Simulation summary

[r²SCAN+U] CeCl₂F (No. 15): electrons per atom (filled shells, F 2p) = 5.4, band centre from the valence band top (filled shells, F 2p) = -5.13 eV
[r²SCAN+U] InUCl₄ (No. 15): electrons per atom (filled shells, In 5s) = 1.9, band centre from the valence band top (filled shells, In 5s) = -3.28 eV, electrons per atom (filled shells, In 5p) = 0.7, electrons per atom (filled shells, U 6d) = 1.6, electrons per atom (filled shells, U 5f) = 3.2, band centre from the valence band top (filled shells, U 5f) = -0.20 eV
[r²SCAN] RbCd₂F₅ (No. 71): electrons per atom (filled shells, Rb 4p) = 6.0, band centre from the valence band top (filled shells, Rb 4p) = -7.43 eV, electrons per atom (filled shells, Cd 4d) = 10, band centre from the valence band top (filled shells, Cd 4d) = -4.80 eV, electrons per atom (filled shells, F 2p) = 5.8, band centre from the valence band top (filled shells, F 2p) = -1.49 eV
[r²SCAN+rVV10] BiCuP₂Se₆ (No. 163): electrons per atom (filled shells, Se 4p) = 4.4, band centre from the valence band top (filled shells, Se 4p) = -3.34 eV